The (100) surface of Ni2Cu5 (C2/m) (12.3 Å film) was studied in PBE, where its work function equals 4.57 eV.
Within r2SCAN+D3(BJ), Cu is found to have a density of states within about 0.2 eV of the Fermi level of 0.283 states/eV per atom and a mean Fermi velocity of 11.52 10⁵ m/s.
Within PET-MAD-S 1.6 (machine-learned potential), silicon substituting for antimony in famatinite Cu3SbS4 (1 out of 4) is found to have a substitution energy of -1.82 eV.
Within PBE0, a neutral As-on-Ga antisite in zinc-blende GaAs (F-43m) (54-atom cell) is found to have a net spin moment of the cell of 0.000 μB and a largest spin moment on one atom of 0.000 μB.
Within PBEsol, a Zn3MgO4(11-20) slab (No. 156) (4.9 Å thick film) is found to have a mean distance to the nearest neighbour of 1.899 Å, a distance between the film's outermost nuclei of 3.290 Å and a shortest distance between two atoms of 1.854 Å.
Ga3AlCaO7 (No. 1) was studied in PBE, where its volume equals 13.7 Å³/atom.
Within LDA, a freestanding sheet of HfSeTe (No. 156) (4L) (remark: doubtful) is found to have a work function of 5.16 eV.
pyrochlore Y2Ge2O7 (Fd-3m) was studied in PBE, where its computed widest gap near the Fermi level equals 3.005 eV and its computed gap between filled and empty levels equals 3.005 eV.